[r2SCAN on HSE06 geometries] 4H-SiC, substitutional Au on the Si site, 4H polytype, charge 0, spin 3/2, on the hexagonal site of Si, about C3v symmetry, nucleus: C with 4 Si at 1.87 to 1.89 Å, 4.77 Å from the atom with the most spin, mean of 6 alike (remark: in a test radical the isotropic part was over 25% off the all-electron value): isotropic ¹³C hyperfine coupling a = 5.81 MHz, axial ¹³C hyperfine coupling b (A∥ = a + 2b) = 1.64 MHz
[PBEsol on HSE06 geometries] diamond (C), substitutional Ga atom, charge 0, spin 1/2, about C3v symmetry, nucleus: C with 4 C at 1.49 to 1.56 Å, 1.49 Å from the atom with the most spin, mean of 3 alike: isotropic ¹³C hyperfine coupling a = -6.72 MHz, axial ¹³C hyperfine coupling b (A∥ = a + 2b) = 2.63 MHz, net spin on the atom (in its Voronoi cell) = 0.016 electrons